Within PBEsol, titanium iron boride (TiFeB2) in Amm2 (remark: without LO-TO splitting) is found to have a highest phonon wavenumber at q = 0 (without LO–TO splitting) of 835 cm-1.
Within PBEsol, TiMo5 in Cmmm (remark: without LO-TO splitting) is found to have a highest phonon wavenumber at q = 0 (without LO–TO splitting) of 307 cm-1.
Within MACE-MPA-0+D3(BJ) (machine-learned potential), ScBrI2 in C2/m (at 3 gigapascals) (remark: without LO-TO splitting) is found to have a highest phonon wavenumber at q = 0 (without LO–TO splitting) of 275 cm-1.
Within PBEsol, calcium aluminum arsenide (Ca3Al2As4) in C2/c (under biaxial strain of +2.4% in the (010) plane, other dimensions fixed) (remark: without LO-TO splitting) is found to have a highest phonon wavenumber at q = 0 (without LO–TO splitting) of 348 cm-1.
Within PET-MAD-S 1.6 (machine-learned potential), Ta4WNb in P4/mmm (remark: without LO-TO splitting) is found to have a highest phonon wavenumber at q = 0 (without LO–TO splitting) of 168 cm-1.
cesium sodium cadmium fluoride (Cs2NaCdF6) in Fm-3m (at 4 gigapascals) was studied in PBEsol (remark: without LO-TO splitting), where its highest phonon wavenumber at q = 0 (without LO–TO splitting) equals 435 cm-1.
Ga2AlN2P in P3m1 was studied in r2SCAN (remark: without LO-TO splitting), where its highest phonon wavenumber at q = 0 (without LO–TO splitting) equals 729 cm-1.
Within PBEsol, Pt7Ni2 in P-31m (+2.4% biaxial strain in the (11-20) plane) (remark: without LO-TO splitting) is found to have a highest phonon wavenumber at q = 0 (without LO–TO splitting) of 192 cm-1.
Within SevenNet-0 (machine-learned potential), CuInSiTe4 in I-4 (remark: without LO-TO splitting) is found to have a highest phonon wavenumber at q = 0 (without LO–TO splitting) of 304 cm-1.
methane in C2/c (at 8 gigapascals) was studied in rVV10 (remark: without LO-TO splitting), where its highest phonon wavenumber at q = 0 (without LO–TO splitting) equals 3169 cm-1.
Within PET-OMAD-S (machine-learned potential), hafnium tungsten silicide (HfWSi) in Pnma (remark: without LO-TO splitting) is found to have a highest phonon wavenumber at q = 0 (without LO–TO splitting) of 413 cm-1.
Within PBEsol, copper gallium sulfide (Cu3GaS4) in I-42m (remark: without LO-TO splitting) is found to have a highest phonon wavenumber at q = 0 (without LO–TO splitting) of 345 cm-1.
HgZnS2 in Pmn21 was studied in optPBE-vdW (remark: without LO-TO splitting), where its highest phonon wavenumber at q = 0 (without LO–TO splitting) equals 299 cm-1.
copper indium tin antimonide (Cu2InSnSb2) in R3m was studied in PET-OMat-S (machine-learned potential) (remark: doubtful: it relaxed to a cell whose proportions differ from the given one's by over 8%; without LO-TO splitting), where its highest phonon wavenumber at q = 0 (without LO–TO splitting) equals 131 cm-1.
In2Al2NP3 in Amm2 (-4.5% biaxial strain in the (001) plane, other dimensions held) was studied in PBEsol (remark: without LO-TO splitting), where its highest phonon wavenumber at q = 0 (without LO–TO splitting) equals 655 cm-1.
intermetallic TiNb2Mo3 in Cmm2 ((100) in-plane biaxial strain of +3.6%) was studied in PBEsol (remark: without LO-TO splitting), where its highest phonon wavenumber at q = 0 (without LO–TO splitting) equals 227 cm-1.